Mg2ZrGeO6 (#146) was studied in rigid-ion Morse (force field) (remark: without LO-TO splitting), where its highest optical phonon frequency at Γ equals 816 cm⁻¹.

Within optB88-vdW, an ultrathin sheet of FeS is found to have a work function of 4.9 eV.